First-principles data

At the r²SCAN+rVV10 level, Sn-doped polar orthorhombic Hf₀.₅Zr₀.₅O₂ (Pca2₁) with Sn on 6.25% of cation sites ((111) film at -2% biaxial strain, one quasi-random Hf15Zr15Sn2O64 cell) shows a mean Born dynamical charge of Sn of 4.60 e, a mean Born dynamical charge of Hf of 5.23 e, a mean Born dynamical charge of Zr of 5.33 e and a mean Born dynamical charge of O of -2.62 e.